First-principles data

CHNH2_ads → CNH2_ads + H_ads on aluminum-terminated Al3Ti(110) / r2SCAN+rVV10//rev-vdW-DF2 (remark: the same calculation in rev-vdW-DF2 missed its lab check) / activation barrier from the adsorbed reactant: 0.64 eV
Cu [Fm-3m], A step (close-packed, with a square microfacet) on the (111) surface, unreconstructed, one layer high, from the vicinal (112) surface with terraces 5.8 Å wide, for the Cu atom with 9 neighbours within 3.03 Å / PBEsol / outward displacement from the bulk site (normal to the vicinal surface): -0.03 Å / mean change in its bond lengths from the bulk: -0.9 % / centre of its occupied d states (relative to the Fermi level): -2.58 eV
initially bare Ir(100), after adsorbing 10.2 H per nm², removal of one surface atom as Ir(g), 1.18 nm² cell / r2SCAN+rVV10 (remark: not checked against measurements; an upper bound) / removal energy (at the easiest site found, with any ligands taken from the surface): 8.25 eV
the reaction HCl* + O* → OH* + Cl* on Mo(321) / harmonic transition-state theory on r2SCAN+rVV10//rev-vdW-DF2 (remark: the same calculation in rev-vdW-DF2 missed its lab check on barriers; no saddle was found on the path) / log10 of the backward rate constant in s⁻¹ (300 °C, per site at unit coverages): -4.4
one F atom replacing one O atom in amorphous Ga-Zn oxide (Ga:Zn atomic ratio 1:5), charge -1, as a fluoride ion, with two electrons trapped near it, with F bonded to Zn at 1.96 Å, Ga at 2.08 Å / r²SCAN (remark: a learned potential made the glass) / highest harmonic wavenumber of the defect's atoms, with the host held: 408 cm-1 / Bader charge of that F: -0.81 e
gas-phase reaction TiBr4 → TiBr3 + Br / r2SCAN-D4//PBE0-D3(BJ) / bond dissociation enthalpy at 298 K: 338.3 kJ/mol
amorphous In-Ga-Zn oxide (In:Ga:Zn = 3:1:2), O atom (bonded to 2 In, 1 Ga and 1 Zn; 2.86 Å from the defect) at an O vacancy (charge +2; the missing O was bonded to 3 In and 1 Zn; nearest metals In at 2.4 Å, In at 2.4 Å, In at 2.4 Å, Zn at 2.9 Å and In at 3.2 Å) / r²SCAN (remark: not checked against measurements; a learned potential made the glass; without the cell's charged background, about 0.2 eV higher per unit of positive charge; with the core hole its sign may differ) / initial-state O 1s binding-energy shift (relative to its element's mean in the defect-free film): 0.75 eV / initial-state O 1s binding-energy shift (relative to the same atom without the defect): 0.24 eV
alpha-aluminium oxide, O-site P (P_O), spin magnetic moments of 0 and 1 μB in charge states +1 and 0, respectively / HISS (remark: a lower electronic state was found; other motions may carry the capture; one vibration describes it poorly; such barriers missed their lab check, and real ones can be far lower) / Marcus capture barrier (hole capture at charge 0): 0.20 eV
amorphous indium gallium zinc oxide (In:Ga:Zn = 3:2:1 in atomic ratio) with interstitial hydrogen, 174-atom supercell, sample 5, EF at the CBM, referenced to ½H2 / r²SCAN (remark: a learned potential made the glass; not checked against measurements) / formation energy at the most stable site (charge +1): -0.98 eV / formation energy at the most stable site (charge -1, counting only the hydride at -1): 1.20 eV
the aqueous cleavage of the Si-N bond of Si(NH2)3-N(SiH3)2 (a cluster model of silicon nitride) by acetic acid, 3 further explicit waters, etchant at 1 mol/L, associative path / LC-ωPBE-D3(BJ)/SMD//B3LYP-D4 (remark: this method missed its lab check) / Gibbs energy of the reactant complex relative to the separated reactants (25 °C): -3.7 kJ/mol / Gibbs energy of the first transition state relative to the separated reactants (Si-O forms, 25 °C): 38.7 kJ/mol / Gibbs energy of the first intermediate relative to the separated reactants (adduct, 25 °C): -0.1 kJ/mol / Gibbs energy of the second transition state relative to the separated reactants (3 H transfers, 25 °C): 39.2 kJ/mol / Gibbs energy of the second intermediate relative to the separated reactants (adduct, 25 °C): -50.3 kJ/mol / Gibbs energy of the third transition state relative to the separated reactants (Si-O forms, 25 °C): 1.4 kJ/mol
a-Si3N4 with an areal density of 4.3 per nm² for NH2 and 4.3 per nm² for NH, bis(ethylcyclopentadienyl)ruthenium adsorbed on a full inhibitor layer of butyltrihydroxysilane (bound by Si(nBu)(OH)3 + NH2* → SiC4H11O3* + NH3; 3.4 per nm²), 1.16 nm² periodic slab model / transition-state theory on rev-vdW-DF2//r2SCAN+rVV10 (remark: not checked against measurements; one patch of a glass that a learned potential made; the slab has a lower form; with estimated vibrations) / Arrhenius activation energy of molecular desorption (250 °C): 0.75 eV / log10 of the rate constant of molecular desorption in s⁻¹ (150 °C): 9.3 / log10 of the rate constant of molecular desorption in s⁻¹ (250 °C): 11.0 / log10 of the rate constant of molecular desorption in s⁻¹ (350 °C): 12.2
bare, unpassivated (110) InP, Si atom (in C3H9Si; bonded to 3 C, and to P of the surface) of the adsorbed product of the step SiMe3(NMe2) → SiMe3* + NMe2*, surface coverage 0.68 nm⁻² / r2SCAN ΔSCF on r2SCAN+rVV10 geometries (remark: not checked against measurements; the product may have lower forms) / core-level Si 2p3/2 binding-energy shift (relative to Si bonded to N and 3 C in gaseous SiMe3(NMe2)): -0.70 eV / initial-state part of the Si 2p3/2 shift (relative to Si bonded to N and 3 C in gaseous SiMe3(NMe2)): 1.18 eV / final-state (screening) part of the Si 2p3/2 shift (relative to Si bonded to N and 3 C in gaseous SiMe3(NMe2)): -1.88 eV
palladium [No. 225], pure shear stress on the (111) plane in the [11-2] direction / r²SCAN (remark: a lower, probably false magnetic state was set aside) / stiffness of the softest long-wavelength acoustic wave (at 17.5% shear strain): 7.4 GPa
non-crystalline In2O3, O atom (bonded to 4 In at 2.13 to 2.21 Å), melt-quench model no. 2, without defects / LAK on r2SCAN geometries (remark: such values missed their lab check; a learned potential made the glass; the sign means little, as η is near 1) / quadrupole coupling C_Q of ¹⁷O: -2.01 MHz
Si(110) (rest of the surface covered with H), reaction SiF4(g) → SiF3* + F* (dissociative adsorption) at two bonded surface atoms (bare Si and bare Si), computational cell spanning 1.25 nm^2 / rev-vdW-DF2//r2SCAN+rVV10 (remark: not checked against measurements) / adsorption energy before reaction (negative if bound): -0.23 eV / reaction energy (from the separated reactants to the product): -1.80 eV
B4 zinc(II) oxide, He in an interstitial position (He_i), in the lowest-lying minimum on its diffusion path / PBEsol (remark: not checked against measurements) / lowest principal value of the elastic dipole (positive if it expands the crystal) (charge 0): 1.9 eV / middle principal value of the elastic dipole (positive if it expands the crystal) (charge 0): 3.2 eV / highest principal value of the elastic dipole (positive if it expands the crystal) (charge 0): 3.2 eV